Computed values

## HfZrO4 (Pc), Y on Zr's site next to interstitial H, polar orthorhombic phase, Hf and Zr in alternate (001) planes, charge +1, spin 1/2, about C1 symmetry, nucleus: Hf with 7 O at 2.09 to 2.26 Å, 2.1 Å from the atom with the most spin
DD-PBE0 on HSE06 geometries results
remark: a lower, rearranged state exists; the isotropic part lacks core polarization
isotropic ¹⁷⁷Hf hyperfine coupling a: -17.0 MHz
axial ¹⁷⁷Hf hyperfine coupling b (A∥ = a + 2b): -0.51 MHz

## monoclinic HfO2, strontium incorporated on the hafnium sublattice (Sr_Hf), charge -1, spin 1/2, about C1 symmetry, nucleus: Hf with 7 O at 2.04 to 2.21 Å, 3.09 Å from the atom with the most spin
r2SCAN on HSE06 geometries results
remark: this charge is never the stable one; the isotropic part lacks core polarization
isotropic ¹⁷⁷Hf hyperfine coupling a: -7.23 MHz
axial ¹⁷⁷Hf hyperfine coupling b (A∥ = a + 2b): -0.33 MHz